Calculated properties

crystal	system	theory	remark	result
gas-phase protolysis MoH2(EtCp)2 + HCl → MoH(EtCp)2Cl + H2	-	r²SCAN-D4//ωB97X-D3(BJ)	the same calculation in ωB97M-V missed its lab check on activation energies	enthalpy barrier at 298 K with respect to the free reactants on the singlet potential energy surface 95.5 kJ mol⁻¹
gas-phase protolysis Si(CH3)3(N(CH3)2) + HBr → SiBr(CH3)2(N(CH3)2) + CH4	-	PBE0-D3(BJ)//ωB97X-D3(BJ)	the same calculation in ωB97M-V missed its lab check on activation energies	enthalpy barrier at 298 K with respect to the free reactants on the singlet potential energy surface 94.5 kJ mol⁻¹
the gas-phase abstraction NbH3Cp2 + NH2 → NbH2Cp2 + NH3	-	r²SCAN-D4//ωB97X-D3(BJ)	the same calculation in ωB97M-V missed its lab check on activation energies	ΔH‡(298 K) relative to separated reactants on the doublet surface -16.6 kJ mol⁻¹
protolysis of Al(CH3CH(CH3)O)(CH3)2 by CH3SH in the gas phase, giving Al(CH3CH(CH3)O)(CH3S)(CH3) and CH4	-	ωB97M-V//ωB97X-D3(BJ)	this method missed its lab check on activation energies	enthalpy barrier at 298 K with respect to the free reactants on the singlet potential energy surface 28.6 kJ mol⁻¹
the gas-phase oxidative addition Co(CH2CHCH2)(CO)2 + CH3CH2I → Co(CH2CHCH2)(C2H5)I(CO)2	-	PW6B95-D3(BJ)//ωB97X-D3(BJ)	the same calculation in ωB97M-V missed its lab check on activation energies; backside and radical paths weren't searched	enthalpy barrier at 298 K with respect to the free reactants on the singlet potential energy surface 111.8 kJ mol⁻¹
SnClF + HF → SnF2 + HCl (gas-phase protonolysis)	-	PW6B95-D3(BJ)//ωB97X-D3(BJ)	the same calculation in ωB97M-V missed its lab check on activation energies; the saddle lies below the separated products	enthalpy barrier at 298 K with respect to the free reactants on the singlet potential energy surface -6.7 kJ mol⁻¹
gas-phase protolysis Ni(EtCp)2 + N2H4 → Ni(NH2NH)(EtCp) + EtCpH	EtCpH: 1-ethylcyclopentadiene	ωB97M-V//ωB97X-D3(BJ)	this method missed its lab check on activation energies	Δ‡H at 298 K (triplet PES, referenced to separated reactants) 121.4 kJ mol⁻¹
gas-phase abstraction channel Cu(iPr-amd) + O → Cu(CH3CH(CH3)NC(CH3)NC(CH3)CH3) + OH	iPr-amd: N,N'-diisopropylacetamidinate	PBE0-D3(BJ)//ωB97X-D3(BJ)	the same calculation in ωB97M-V missed its lab check on activation energies; the saddle lies below the separated products	Δ‡H at 298 K (triplet PES, referenced to separated reactants) -191.7 kJ mol⁻¹
SiHCl3 + HBr → SiBrCl3 + H2 (gas-phase protonolysis)	-	CCSD(T)//ωB97X-D3(BJ)	the same calculation in ωB97M-V missed its lab check on activation energies; its basis overbinds saddles with such heavy atoms, so the barrier is probably too low	enthalpy barrier at 298 K with respect to the free reactants on the singlet potential energy surface 184.6 kJ mol⁻¹
gas-phase oxidative addition MoCp2 + GeH4 → MoH(GeH3)Cp2	-	r²SCAN-D4//ωB97X-D3(BJ)	the same calculation in ωB97M-V missed its lab check on activation energies; spin-contaminated	enthalpy barrier at 298 K with respect to the free reactants on the singlet potential energy surface 27.5 kJ mol⁻¹
SiH(CH3)2(NH2) + NH3 → SiH(CH3)(NH2)2 + CH4 (gas-phase protonolysis)	-	PW6B95-D3(BJ)//ωB97X-D3(BJ)	the same calculation in ωB97M-V missed its lab check on activation energies	enthalpy barrier at 298 K with respect to the free reactants on the singlet potential energy surface 180.3 kJ mol⁻¹
the gas-phase reaction Ru(dmbd)(CO)2 + Si(CH3)(OSiH3)3 → Ru(Si(OSiH3)3)(dmbd)(CH3)(CO)2	second reactant: a molecular model of a methyl; surface modeled: a low-k organosilicate; dmbd: 2,3-dimethylbutadiene	r²SCAN-D4//ωB97X-D3(BJ)	not checked against measurements; part of the path wasn't followed, so the barrier may be higher	enthalpy barrier at 298 K with respect to the free reactants on the singlet potential energy surface 35.3 kJ mol⁻¹